## Al₀.₆₉Hf₀.₃₁O₁.₂N₀.₃ glass
r2SCAN+rVV10 results
remark: a learned potential made the glass; this method failed its lab check; its conductivities tend to be low
AF thermal conductivity at 600 K: 1.22 W/(m·K)

## amorphous Al40Hf30Si30 oxide
r2SCAN+rVV10 results
remark: a learned potential made the glass; this method failed its lab check; its conductivities tend to be low
AF thermal conductivity at 600 K: 0.967 W/(m·K)

## amorphous Si68Y20Al12 oxynitride with 60% N
r2SCAN+rVV10 results
remark: a learned potential made the glass; this method failed its lab check; its conductivities tend to be low
AF thermal conductivity at 100 K: 0.412 W/(m·K)
AF thermal conductivity at 150 K: 0.627 W/(m·K)
AF thermal conductivity at 200 K: 0.791 W/(m·K)
AF thermal conductivity at 250 K: 0.913 W/(m·K)
AF thermal conductivity at 400 K: 1.13 W/(m·K)
AF thermal conductivity at 500 K: 1.20 W/(m·K)

## In₂O₃-SnO₂-WO₃ glass (36.6 mol% SnO₂ and 22.5 mol% WO₃, balance In₂O₃)
r2SCAN+rVV10 results
remark: a learned potential made the glass; this method failed its lab check; its conductivities tend to be low
AF thermal conductivity at 600 K: 0.802 W/(m·K)

## C₀.₉₂H₀.₀₈ glass (density 3.156 g/cm³)
r2SCAN+rVV10 results
remark: a learned potential made the glass; the glass is under strong stress; this method failed its lab check; its conductivities tend to be low
AF thermal conductivity at 100 K: 0.449 W/(m·K)
AF thermal conductivity at 150 K: 0.916 W/(m·K)
AF thermal conductivity at 200 K: 1.42 W/(m·K)
AF thermal conductivity at 250 K: 1.89 W/(m·K)
AF thermal conductivity at 400 K: 2.97 W/(m·K)
AF thermal conductivity at 500 K: 3.42 W/(m·K)

## Si₀.₈₆Y₀.₁₄O₀.₄N₁.₀₂ glass
r2SCAN+rVV10 results
remark: a learned potential made the glass; this method failed its lab check; its conductivities tend to be low
AF thermal conductivity at 100 K: 0.415 W/(m·K)
AF thermal conductivity at 150 K: 0.655 W/(m·K)
AF thermal conductivity at 200 K: 0.841 W/(m·K)
AF thermal conductivity at 250 K: 0.981 W/(m·K)
AF thermal conductivity at 400 K: 1.23 W/(m·K)
AF thermal conductivity at 500 K: 1.32 W/(m·K)

## Si₀.₈₈Zr₀.₁₂O₀.₂₄N₁.₁₇ glass
r2SCAN+rVV10 results
remark: a learned potential made the glass; this method failed its lab check; its conductivities tend to be low
AF thermal conductivity at 600 K: 1.44 W/(m·K)

## Te₆₂Se₃₃Ge₅ glass
r2SCAN+rVV10 results
remark: a learned potential made the glass; this method failed its lab check; its conductivities tend to be low
AF thermal conductivity at 600 K: 0.136 W/(m·K)

## Nb₂O₅/Ta₂O₅-doped TiO₂ glass (16.2 mol% Nb₂O₅ and 3.6 mol% Ta₂O₅)
r2SCAN+rVV10 results
remark: a learned potential made the glass; this method failed its lab check; its conductivities tend to be low
AF thermal conductivity at 100 K: 0.469 W/(m·K)
AF thermal conductivity at 150 K: 0.671 W/(m·K)
AF thermal conductivity at 200 K: 0.818 W/(m·K)
AF thermal conductivity at 250 K: 0.925 W/(m·K)
AF thermal conductivity at 400 K: 1.10 W/(m·K)
AF thermal conductivity at 500 K: 1.16 W/(m·K)

## S₄₃Te₄₃As₇Ge₇ glass
r2SCAN+rVV10 results
remark: a learned potential made the glass; this method failed its lab check; its conductivities tend to be low
AF thermal conductivity at 100 K: 0.128 W/(m·K)
AF thermal conductivity at 150 K: 0.135 W/(m·K)
AF thermal conductivity at 200 K: 0.137 W/(m·K)
AF thermal conductivity at 250 K: 0.139 W/(m·K)
AF thermal conductivity at 400 K: 0.141 W/(m·K)
AF thermal conductivity at 500 K: 0.141 W/(m·K)

## Te₄₄Sb₂₉Ge₂₀Se₇ glass
r2SCAN+rVV10 results
remark: a learned potential made the glass; this method failed its lab check; its conductivities tend to be low
AF thermal conductivity at 600 K: 0.165 W/(m·K)

## Si₀.₅₆La₀.₃₆Al₀.₀₈O₁.₄₁N₀.₂₅ glass
r2SCAN+rVV10 results
remark: a learned potential made the glass; this method failed its lab check; its conductivities tend to be low
AF thermal conductivity at 600 K: 0.808 W/(m·K)

## Te₂₉Ge₂₈Se₂₇Sb₁₆ glass
r2SCAN+rVV10 results
remark: a learned potential made the glass; this method failed its lab check; its conductivities tend to be low
AF thermal conductivity at 600 K: 0.151 W/(m·K)

## amorphous C38H31Si31 at 2.325 g/cm³
r2SCAN+rVV10 results
remark: a learned potential made the glass; this method failed its lab check; its conductivities tend to be low
AF thermal conductivity at 600 K: 1.21 W/(m·K)

## La₀.₈₄Al₀.₁₆O₁.₅ glass
r2SCAN+rVV10 results
remark: a learned potential made the glass; this method failed its lab check; its conductivities tend to be low
AF thermal conductivity at 600 K: 0.776 W/(m·K)

## Al₂O₃-doped SnO₂ glass (12.4 mol% Al₂O₃)
r2SCAN+rVV10 results
remark: a learned potential made the glass; this method failed its lab check; its conductivities tend to be low
AF thermal conductivity at 100 K: 0.417 W/(m·K)
AF thermal conductivity at 150 K: 0.572 W/(m·K)
AF thermal conductivity at 200 K: 0.684 W/(m·K)
AF thermal conductivity at 250 K: 0.764 W/(m·K)
AF thermal conductivity at 400 K: 0.894 W/(m·K)
AF thermal conductivity at 500 K: 0.935 W/(m·K)

## amorphous Al51Si49 oxide
r2SCAN+rVV10 results
remark: a learned potential made the glass; this method failed its lab check; its conductivities tend to be low
AF thermal conductivity at 100 K: 0.466 W/(m·K)
AF thermal conductivity at 150 K: 0.683 W/(m·K)
AF thermal conductivity at 200 K: 0.840 W/(m·K)
AF thermal conductivity at 250 K: 0.955 W/(m·K)
AF thermal conductivity at 400 K: 1.16 W/(m·K)
AF thermal conductivity at 500 K: 1.23 W/(m·K)

## Si₀.₈Y₀.₁₄Mg₀.₀₆O₀.₇₅N₀.₇₅ glass
r2SCAN+rVV10 results
remark: a learned potential made the glass; this method failed its lab check; its conductivities tend to be low
AF thermal conductivity at 600 K: 1.24 W/(m·K)

## amorphous Ti88Nb12 oxide
r2SCAN+rVV10 results
remark: a learned potential made the glass; this method failed its lab check; its conductivities tend to be low
AF thermal conductivity at 600 K: 1.35 W/(m·K)

## Ta₂O₅-Lu₂O₃-Al₂O₃ glass (35 mol% Lu₂O₃ and 11 mol% Al₂O₃, balance Ta₂O₅)
r2SCAN+rVV10 results
remark: a learned potential made the glass; this method failed its lab check; its conductivities tend to be low
AF thermal conductivity at 600 K: 0.841 W/(m·K)

## Si₀.₆₂C₀.₃₈ glass (density 2.430 g/cm³)
r2SCAN+rVV10 results
remark: a learned potential made the glass; this method failed its lab check; its conductivities tend to be low
AF thermal conductivity at 100 K: 0.412 W/(m·K)
AF thermal conductivity at 150 K: 0.616 W/(m·K)
AF thermal conductivity at 200 K: 0.748 W/(m·K)
AF thermal conductivity at 250 K: 0.833 W/(m·K)
AF thermal conductivity at 400 K: 0.955 W/(m·K)
AF thermal conductivity at 500 K: 0.990 W/(m·K)

## amorphous Ta93Si7 oxide
r2SCAN+rVV10 results
remark: a learned potential made the glass; this method failed its lab check; its conductivities tend to be low
AF thermal conductivity at 100 K: 0.342 W/(m·K)
AF thermal conductivity at 150 K: 0.450 W/(m·K)
AF thermal conductivity at 200 K: 0.526 W/(m·K)
AF thermal conductivity at 250 K: 0.582 W/(m·K)
AF thermal conductivity at 400 K: 0.680 W/(m·K)
AF thermal conductivity at 500 K: 0.714 W/(m·K)

## amorphous Si48N47H5 at 2.860 g/cm³
r2SCAN+rVV10 results
remark: a learned potential made the glass; this method failed its lab check; its conductivities tend to be low
AF thermal conductivity at 600 K: 1.50 W/(m·K)

## In₀.₆₇Ga₀.₁₇Al₀.₁₆O₁.₅ glass
r2SCAN+rVV10 results
remark: a learned potential made the glass; this method failed its lab check; its conductivities tend to be low
AF thermal conductivity at 100 K: 0.415 W/(m·K)
AF thermal conductivity at 150 K: 0.555 W/(m·K)
AF thermal conductivity at 200 K: 0.653 W/(m·K)
AF thermal conductivity at 250 K: 0.722 W/(m·K)
AF thermal conductivity at 400 K: 0.828 W/(m·K)
AF thermal conductivity at 500 K: 0.859 W/(m·K)